{"formula": "Ir1 Ti2 Zn2", "sg": "Cmmm, No. 65", "xc": "r²SCAN", "Drude plasma energy ħΩ_p [eV]": 3.94, "Fermi-surface rms average of v_F [×10⁵ m/s]": 3.98, "electrical resistivity times electron MFP [×10⁻¹⁶ Ω m²]": 13.6, "lowest Drude plasma frequency [eV]": 2.90, "ω_p,max [eV]": 4.43, "ρλ product along the best axis [×10⁻¹⁶ Ω m²]": 10.5}